formula & symmetry & functional & volume per atom [A^3/atom] \\
\hline
CsPd2H & Fd-3m & mBEEF & 19 \\